formula	space group	case	theory	remark	result
alpha-SnO	P4/nmm	dilute Zn solute	r2SCAN+rVV10	it replaces Sn; with a chemical potential of 0.0 eV for the replaced atom	dissolution energy from the elemental solute 0.42 eV
AlB2-type TiB2	P6/mmm	dilute Si solute	DFT (r2SCAN)	it replaces B; with a chemical potential of -1.55 eV for the replaced atom	dissolution energy from the elemental solute 1.61 eV
D019 WCo3	-	dilute Ti dopant	DFT (r2SCAN)	it replaces W; with a chemical potential of 0.0 eV for the replaced atom	dissolution energy from the elemental solute -0.90 eV
Sc2RuAl3	P63/mmc	dilute La dopant	DFT (r2SCAN)	it replaces Sc; with a chemical potential of -0.72 eV for the replaced atom	dissolution energy from the elemental solute 0.27 eV
Cr3PdN	P-4m2	dilute Ca dopant	DFT (r2SCAN)	it replaces Cr; with a chemical potential of 0.0 eV for the replaced atom	dissolution energy from the elemental solute 0.31 eV
Rh2Al5	P63/mmc	dilute Ru solute	DFT (r2SCAN)	it replaces Rh; with a chemical potential of -2.72 eV for the replaced atom	dissolution energy from the elemental solute -2.13 eV
hcp Al	P63/mmc	dilute Sb solute	DFT (r2SCAN)	it replaces Al	dissolution energy from the elemental solute 1.26 eV; solute relaxation volume 12.4 Å³ per solute atom; strongest solute–vacancy binding energy among neighboring sites 0.31 eV
Nb3B4	Immm	dilute Cu dopant	DFT (r2SCAN)	it replaces B; with a chemical potential of -0.75 eV for the replaced atom	dissolution energy from the elemental solute 1.33 eV
Ti3O	P-31c	dilute Co dopant	DFT (r2SCAN)	it replaces Ti; with a chemical potential of -0.14 eV for the replaced atom	dissolution energy from the elemental solute 1.45 eV
zeta-Fe2N-type tungsten semicarbide	-	dilute magnesium atom occupying a tungsten lattice site (Mg_W)	DFT (r2SCAN)	with a chemical potential of 0.0 eV for the replaced atom	dissolution energy from the elemental solute 0.20 eV
rhombohedral molybdenum diboride	-	dilute Bi dopant	DFT (r2SCAN)	it replaces Mo; with a chemical potential of -1.35 eV for the replaced atom	dissolution energy from the elemental solute 6.79 eV
rhombohedral antimony	-	dilute Nb dopant	r2SCAN+rVV10	it replaces Sb	dissolution energy from the elemental solute 1.54 eV; solution energy referenced to the solute chemical potential at saturation 2.57 eV; solute relaxation volume -16.0 Å³ per solute atom; magnetic moment of the solute atom 1.7 μ_B